DFT results

With r²SCAN+rVV10, we obtain for the etch step *Al + *OH + HBr(g) → *Al-Br + H2O(g) (HBr turning OH into H2O) on hydroxylated α-Al2O3(1-102), with 4.1 terminal OH and 4.1 bridging OH per nm² (surface unit cell of 1.22 nm²) a length of the newly formed Al-Br bond in the product of 2.45 angstrom.